r²SCAN run on Rb2Ti6O13 (space group C2/m), neutral missing oxygen atom (site 3 of 7), 42-atom cell, from the pure elements finished: E_form = 5.97 eV
SOGGA run on Mn3Al4 (space group I4/mmm), neutral missing manganese atom (8-fold site), 35-atom cell, Al-rich (remark: doubtful: it includes the strain energy of another functional's geometry) finished: E_form = 0.47 eV
r²SCAN+rVV10 run on TaIr2Cu (space group I4/mmm), neutral Cu vacancy, 32-atom cell, from the pure elements finished: E_form = 1.72 eV
GGA-PBEsol run on W3Mo (space group I4/mmm), neutral missing molybdenum atom, 32-atom cell, W-rich finished: E_form = 3.54 eV
HSE run on PdAu4In (space group C2/m), neutral missing indium atom, 36-atom cell, from the pure elements (remark: doubtful: it includes the strain energy of another functional's geometry) finished: E_form = 1.50 eV
rev-vdW-DF2 run on HfTiGe (space group P31m), neutral missing titanium atom, 27-atom cell, from the pure elements (remark: doubtful: it includes the strain energy of another functional's geometry) finished: E_form = 2.55 eV
HSE run on Ga2O3 (space group P63/mmc), neutral missing oxygen atom (4-fold site), 40-atom cell, O-rich finished: E_form = 4.62 eV
GGA-PBEsol run on TaRhCuGa (space group F-43m), neutral missing tantalum atom, 32-atom cell, from the pure elements finished: E_form = 0.05 eV
MACE-MPA-0 (machine-learned potential) run on TaIrSi (space group Pnma), neutral missing silicon atom, 24-atom cell, from the pure elements finished: E_form = 3.03 eV
GGA-PBEsol run on PtNiAl2 (space group I-4m2), neutral aluminum-on-platinum antisite defect, 36-atom cell, from the pure elements finished: E_form = 1.65 eV
LDA run on Sn2Si9C (space group P3m1), neutral missing tin atom (next to 4 Si), 36-atom cell, from the pure elements finished: E_form = 1.16 eV
MACE-MPA-0 (machine-learned potential) run on ScNi6P4 (space group P-6m2), neutral Ni vacancy (11-fold site), 33-atom cell, from the pure elements finished: E_form = 1.26 eV
r²SCAN+SOC run on ZrRu6P4 (space group P-6m2), neutral missing phosphorus atom (6-fold site), 33-atom cell, from the pure elements (remark: doubtful: it includes the strain energy of another functional's geometry) finished: E_form = 4.20 eV
GGA-PBEsol run on Sc4RuCu2Zn (space group R-3m), neutral copper-on-ruthenium antisite defect, 32-atom cell, from the pure elements finished: E_form = 0.71 eV
r²SCAN run on Zr2MnIr2NiAl2 (space group P-4m2), neutral missing iridium atom (site 1 of 2), 32-atom cell, from the pure elements (remark: doubtful: the cells may be in different spin or electronic states, so their differences needn't come from the stated change) finished: E_form = 1.91 eV
LAK run on NiIn2Te4 (space group I-4), neutral missing indium atom (site 2 of 2), 35-atom cell, from the pure elements (remark: doubtful: it includes the strain energy of another functional's geometry) finished: E_form = 1.48 eV